compound & symmetry & case & theory & remark & result \\
\hline
Ge & Fd-3m & periodically ordered alloy containing 1 Be_Ge per 16 Ge lattice sites, neutral Ge15Be cell of symmetry F-43m, in shear on (111) along [11-2], other stresses relaxed & r2SCAN meta-GGA & - & volume strain εV under 21% applied shear strain -0.7 %; volume strain εV under 24.5% applied shear strain -1.1 %; volume strain εV under 28% applied shear strain -1.4 %; volume strain εV under 31.5% applied shear strain -1.9 %; volume strain εV under 35% applied shear strain -2.5 %; volume strain εV under 38.5% applied shear strain -3.2 % \\
α-quartz SiO2 & - & Na_{i}-Ge_{Si} pair, net spin 0 μB at charge +1 and 1 μB at charge 0, in a metastable form at charge +1 & r2SCAN meta-GGA & one charge is never the lowest (negative U) & ΔQ (+1/0) 7.95 amu^½ Å; ΔR_max between charge states +1 and 0 0.81 angstrom \\
wurtzite AlN & - & Zr_{Al}-Ti_{Al} pair, charge 0, spin 1, about Cs symmetry, nucleus: N with 2 Al at 1.83 Å, 1 Zr at 2.03 Å and 1 Ti at 2.10 Å, 2.1 Å from the atom with the most spin & HSE06 hybrid DFT & the ground state is unsure & isotropic hyperfine parameter A_iso of ¹⁴N -3.30 MHz; nitrogen-14 anisotropic hyperfine parameter (A∥ − a)/2 -1.27 MHz; CQ(¹⁴N) -1.05 MHz; asymmetry parameter of the electric-field-gradient (EFG) tensor 0.65; spin density integrated over the atom's Voronoi cell 0.083 electrons; integrated s spin density inside the atomic PAW sphere -0.002 electrons \\
amorphous Al2SiO5 & - & one Kr atom, at one cell's bottleneck, in a ring of 5 Al, 1 Si and 6 O atoms, centred 1.09 Å from the nearest atom of the undisturbed glass, closest contact Kr to Al 2.42 Å, at the transition state & r2SCAN+rVV10 & a learned potential made the glass; bonds of the glass change & net Bader charge of the krypton atom -0.02 e; Δr_max of the host atoms 2.01 angstrom; host strain energy 4.23 eV \\
α-Al2O3 & - & point defect Hg_{Al}, charge +2, spin 1/2, about C1 symmetry, nucleus: Hg with 6 O at 2.00 to 2.18 Å, part of the defect, 2.18 Å from the atom with the most spin & DD-PBE0 on HSE06 geometries & - & spin density integrated over the atom's Voronoi cell 0.164 electrons \\
a-InGaO (In:Ga = 2:1) & - & O atom (bonded to 3 In; 2.82 Å from the defect) at an O vacancy holding one H (charge -1; as H on metal; the missing O was bonded to 2 In and 1 Ga; nearest metals In at 1.9 Å, In at 2.0 Å, Ga at 2.8 Å, In at 3.4 Å and In at 3.4 Å) & r2SCAN meta-GGA & such values missed their lab check; a learned potential made the glass; it may ionize in a larger cell; metals trap two of the electrons, and in HSE06 such forms are almost never as stable as charge +1; includes a lasting rearrangement of the glass & oxygen-17 quadrupolar coupling C_Q 2.90 MHz; EFG tensor asymmetry 0.25 \\
titanium silicide (TiSi2) & Cmcm & P at a vacancy trap on the Si sublattice, the lowest of the inequivalent Si sites, P next to 2 Si and 6 Ti, including the vacancy's formation, P taken from P2 gas, removed Si referred to the pure element & PBEsol on rescaled r2SCAN geometries & not checked against measurements & solution energy E_sol excluding zero-point energy -1.21 eV; solution energy with zero-point vibrational energy (ZPVE) evaluated at the r2SCAN level -1.18 eV \\
the gas-phase dissociative ionization e⁻ + TeCl(NiPr2) → Te(NiPr2)⁺ + Cl + 2 e⁻ & - & - & CCSD(T)//ωB97X-D3(BJ) & not checked against measurements; a ground state's spin is unsure & thermodynamic threshold energy at 0 K 9.79 eV \\
monoclinic HfO2 & P2_1/c & Cu_{i}-Sc_{Hf} pair, charge -2, atom: Cu with 4 O at 1.94 to 2.43 Å, 1 Sc at 2.55 Å and 4 Hf at 2.55 to 2.84 Å, part of the defect & HSE06 ΔSCF on r2SCAN geometries & such values missed their lab check, which had only other elements & ΔEB(Cu 2p) relative to Cu_Hf (q = -3) 2.05 eV \\
a-InZnO (In:Zn = 1:2) & - & O atom (bonded to 2 In and 2 Zn at 1.91 to 2.19 Å), defect-free, quenched sample 3 & HSE06 on r2SCAN geometries & such values missed their lab check; a learned potential made the glass & oxygen-17 quadrupolar coupling C_Q 2.59 MHz \\
hexagonal La2O3 & - & Zr_{La}-Hf_{La} pair, charge 0, on the O site with 4 La at 2.37 to 2.45 Å, atom: Hf with 6 O at 2.08 to 2.17 Å, part of the defect & PBEsol ΔSCF on r2SCAN geometries & such values missed their lab check, which had only other elements; the frozen core may make Hf's shifts 10 to 20% too large & ΔEB(Hf 4f) relative to Hf_La (q = +1) -0.43 eV \\
amorphous Ta2O5 surface with OH at an areal density of 4.7 nm⁻² & - & surface O atom (bonded to 2 Ta, and to Ta of the adsorbate; 2.0 Å below the adsorbate-free surface's top heavy atom) beside the adsorbed product of the step O-H* + O-TaCl4* → (O)2TaCl3* + HCl (earlier: TaCl5 binds at O-H and loses Cl as HCl), coverage 0.79 per nm² & PBEsol ΔSCF on r2SCAN+rVV10 geometries & its lab check passed, but had no case like this; one small patch, and a learned potential made the glass; the surface is metastable, as it has a lower form; the product may have lower forms & binding energy Eb of the oxygen 1s level with respect to the vacuum level of the surface without adsorbates (calibrated to one measured line) 534.88 eV; O 1s chemical shift referenced to the substrate's own O 1s line -0.47 eV \\
atomic H adsorbed on Si-terminated NbSi2(10-12) precovered with 7.8 CH3 per nm² & - & 1.53 nm² cell & RPBE//rev-vdW-DF2 & the same calculation in rev-vdW-DF2 missed its lab check on clean surfaces; the surface itself rearranges; may include a further rebuilding of the surface & energy of formation from H2(g) -0.47 eV; E_ads − E_ads(clean surface), positive if weaker -0.15 eV \\
a regular O atom near the interface of GeO2 on Ge(001) & - & 0.6 Å into the amorphous GeO2 from interface 1, total charge +1, reaction: H in a bond of the channel → H on the interface's O & r2SCAN + harmonic transition-state theory & one path at one site in one model; an end point may not be fully relaxed; more than one step, with one saddle converged; the reactants have a lower arrangement; only H's modes are counted; no tunnelling; not checked against measurements & forward H/D kinetic isotope effect at 125 °C 2.3; forward H/D kinetic isotope effect at 400 °C 1.7 \\
nickel silicide (Ni2Si) & Pnma & isolated 0.7 nm thick (001) slab, 12 atomic layers, both faces Ni-terminated and cut 0.64 Å above the next Si layer, 300 K, current along [010], by projection on atomic spheres & r2SCAN meta-GGA & - & proportion of the total ballistic conductance G_bal in atomic plane 7 from the top (a plane of nickel) 10.9 %; proportion of the total ballistic conductance G_bal in atomic plane 8 from the top (a plane of silicon) 1.9 %; proportion of the total ballistic conductance G_bal in atomic plane 9 from the top (a plane of nickel) 10.4 %; proportion of the total ballistic conductance G_bal in atomic plane 10 from the top (a plane of nickel) 12.3 %; proportion of the total ballistic conductance G_bal in atomic plane 11 from the top (a plane of silicon) 1.9 %; proportion of the total ballistic conductance G_bal in atomic plane 12 from the top (a plane of nickel) 12.7 % \\
a-GaZnO (Ga:Zn = 1:1) & - & O atom (bonded to 3 Ga; 3.16 Å from the defect) at an O vacancy (charge 0; the missing O was bonded to 1 Ga and 2 Zn; nearest metals Ga at 1.5 Å, Zn at 1.6 Å, Zn at 1.7 Å, Zn at 3.5 Å and Zn at 3.6 Å) & LAK on r2SCAN geometries & such values missed their lab check; a learned potential made the glass & oxygen-17 quadrupolar coupling C_Q 5.55 MHz \\